{"formula": "InVO4", "sg": "Cmcm", "case": "+0.8% uniaxial strain along [100]", "xc": "r²SCAN", "static permittivity": 9.0}
{"formula": "AlNbO4", "sg": "I4_1md", "xc": "PBEsol", "static permittivity": 93.2, "experiment": "AlNbO4 (C2/m): static permittivity 12 (ceramic, at microwave frequency)"}